Simulation summary

We ran HSE06+BSE on Sr3Ga3Ge2NbO14 (P321) and found that its Eb (lowest direct exciton) is 1.097 eV, its energy of the first bright exciton is 4.163 eV and its BSE refractive index at 589 nm is 1.956. When RbLiPb2S3 (Cm) is calculated with r²SCAN (remark: doubtful: it relaxed to a cell whose proportions differ from the given one's by over 8%), the formation energy per atom is -0.95 eV/atom. We ran HSE on Zr3Pt2NiSi3 (Imm2) and found that its calculated Eg^dir is 1.411 eV. We ran PET-MAD-S 1.6 (machine-learned potential) on C4H7I2NS2 (Cc) (+2.4% [010] uniaxial strain) and found that its strain energy Es is 0.199 meV/atom and its applied uniaxial stress (σ > 0 for tension) is 0.150 GPa. We ran PBEsol+DMFT on YTi2As3 (I4/mmm) and found that its highest long-lived on-site d-electron moment in the paramagnetic (PM) phase is 0.279 Bohr magnetons, its maximum instantaneous local moment of a d shell is 1.617 Bohr magnetons and its quasiparticle mass renormalization is 1.275. When Tl3Na6SbAs2O12 (I222) is calculated with M05-2X, the calculated Eg^dir is 6.702 eV. We ran HSEsol on LaNiO2 (P4/mmm) (at 5 GPa) and found that its magnetic moment is 0.24 Bohr magnetons per atom. We ran MACE-MPA-0 (machine-learned potential) on In4GaN4As (I-4m2) and found that its K0 is 96 GPa. We ran rev-vdW-DF2 on Sn2CrTe6 (C2/m) and found that its magnetic moment is 0.26 Bohr magnetons per atom. When Mg2Zr2CoPdIn2 (P-4m2) is calculated with GGA-PBEsol, the electronic density of states near the Fermi level (within about 0.2 eV) is 0.391 states/eV per atom. We ran WC on Gd2InO2 (I4/mmm) and found that its magnetic moment is 2.80 Bohr magnetons per atom. We ran r²SCAN on In5BP4Sb2 (Cm) and found that its formation energy per atom is -0.10 eV/atom. We ran HISS+SOC on Pb3Cd2S5 (I4/mmm) and found that its average volume per atom is 23.9 Å³ per atom. When Nb8Re (I4/mmm) (under 8 GPa) is calculated with r²SCAN, the unit cell dimension a is 9.731 Å, the unit-cell edge length c is 3.209 Å, the calculated density is 10.16 g/cm^3, the mean distance to the closest neighbouring atom is 2.771 Å, the min. Nb–1NN distance is 2.753 Å and the longest Nb–X distance (X = first-shell neighbor) is 3.283 Å. We ran AM05 on Zr4RuSi4 (C2/m) (strained +1.2% in shear between [010] and [001]) and found that its electronic density of states near the Fermi level (within about 0.2 eV) is 0.478 states/eV per atom. When Cu2ZnSnSe2Te2 (C2) (+2.25% [001] uniaxial strain) is calculated with r²SCAN, the strain energy Es is 1.749 meV/atom and the applied uniaxial stress (σ > 0 for tension) is 1.036 GPa. When SnPbGe4Si10 (Amm2) (+0.75% equibiaxial strain in (010)) is calculated with GFN1-xTB (tight binding), the strain energy Es is 1.073 meV/atom and the average of the two in-plane principal stresses (tension taken as positive) is 0.968 GPa. When Hf2VC2N (Imm2) is calculated with r²SCAN+SOC, the formation energy per atom is -1.13 eV/atom. When Zr4SnSe6Te4 (P3m1) is calculated with rev-vdW-DF2, the electronic density of states near the Fermi level (within about 0.4 eV) is 0.300 states/eV per atom. When TiAg2Al5 (I4/mmm) is calculated with BEEF-vdW, the formation energy per atom is -0.19 eV/atom. We ran SevenNet-l3i5 (machine-learned potential) on ScPdSb2 (P4/nmm) and found that its formation energy per atom is -0.66 eV/atom. When Ta4RhSi (I422) is calculated with SOGGA11, the electronic density of states near the Fermi level (within about 0.2 eV) is 0.839 states/eV per atom. When TiMoCo6 (P-6m2) is calculated with LDA (VWN), the electronic density of states near the Fermi level (within about 0.2 eV) is 0.959 states/eV per atom. When RuPtAl2 (Fmm2) is calculated with GGA-PBEsol, the formation energy per atom is -0.90 eV/atom.